| Formula | Case | Method | Remark | Initial-state Ga 1s core-level binding energy shift relative to the Ga average in the defect-free film [eV] | Ga 1s binding energy shift in the initial-state approximation, relative to the same atom without the defect [eV] |
|---|---|---|---|---|---|
| amorphous form of InGaZnO₄ | Ga atom (bonded to 4 O; 3.95 Å from the defect) at an O vacancy (charge 0; the missing O was bonded to 2 In, 1 Ga and 1 Zn; nearest metals Ga at 1.4 Å, In at 2.0 Å, Zn at 2.5 Å, In at 2.7 Å and Zn at 3.2 Å) | r²SCAN | not checked against measurements; a learned potential made the glass; with the core hole its sign may differ | -0.32 | -0.26 |